Calculated properties

- RbHg2InSe4 in I222, on the lattice of CsHg2InSe4: DFT (r2SCAN) average nearest-neighbor distance 2.651 angstrom, mean distance between the rubidium site and the 8 closest atoms 3.768 angstrom
- hexagonal lanthanum(III) oxide, uniaxial ε_[1$\bar{1}$00] = +2%, ε$_{⊥}$ = 0: DFT (r2SCAN) average nearest-neighbor distance 2.452 angstrom, shortest O–X distance (X in the first shell) 2.383 angstrom, largest O–ligand distance in the first coordination shell 2.779 angstrom
- calcium dioxide (CaO$_{2}$) in Cmcm, lattice fixed to that of SrO$_{2}$: DFT (PBEsol) average nearest-neighbor distance 1.803 angstrom, mean distance between the calcium site and the 8 closest atoms 2.515 angstrom
- ScY$_{2}$CdN in P4/mmm, lattice fixed to that of MgY$_{2}$ScN: DFT (r2SCAN) average nearest-neighbor distance 2.533 angstrom, mean distance between the cadmium site and the 12 closest atoms 3.376 angstrom
- SnPbSeS in Pmm2, +3% (100) biaxial strain, out-of-plane dimension fixed: DFT (r2SCAN) average nearest-neighbor distance 2.841 angstrom, shortest Sn–X distance (X in the first shell) 2.713 angstrom, largest Sn–ligand distance in the first coordination shell 3.463 angstrom
- AgLaTe in P4/nmm, uniaxial ε_[100] = +1.5%, ε$_{⊥}$ = 0: DFT (r2SCAN) average nearest-neighbor distance 3.236 angstrom, shortest La–X distance (X in the first shell) 3.265 angstrom, largest La–ligand distance in the first coordination shell 3.350 angstrom
- Al$_{3}$As$_{2}$Sb in P31m, lattice fixed to that of Ga$_{3}$As$_{2}$Sb: DFT (r2SCAN) average nearest-neighbor distance 2.483 angstrom, mean distance between the aluminum site and the 4 closest atoms 2.524 angstrom
- Cu$_{7}$Te in Fm$\bar{3}$m, lattice fixed to that of Pd$_{7}$Te: DFT (PBEsol) average nearest-neighbor distance 2.786 angstrom, mean distance between the copper site and the 12 closest atoms 2.786 angstrom
- MgCdSeS in Pmm2, -2.25% biaxial strain in the (001) plane, other dimensions held: hybrid DFT (HSE06) average nearest-neighbor distance 2.648 angstrom, shortest Se–X distance (X in the first shell) 2.637 angstrom, largest Se–ligand distance in the first coordination shell 2.775 angstrom
- NbRbS$_{3}$ in Amm2, lattice fixed to that of KNbS$_{3}$: DFT (PBEsol) average nearest-neighbor distance 2.486 angstrom, mean distance between the rubidium site and the 11 closest atoms 3.400 angstrom
- Rb3K3OSe2 in Fmm2, on the lattice of Rb3K3OTe2: DFT (r2SCAN) average nearest-neighbor distance 2.839 angstrom, mean distance between the selenium site and the 12 closest atoms 3.855 angstrom
- Zn$_{3}$HgSe$_{2}$Te$_{2}$ in P3m1, uniaxial ε_[11$\bar{2}$0] = +3%, ε$_{⊥}$ = 0: DFT (r2SCAN) average nearest-neighbor distance 2.579 angstrom, shortest Te–X distance (X in the first shell) 2.634 angstrom, largest Te–ligand distance in the first coordination shell 2.785 angstrom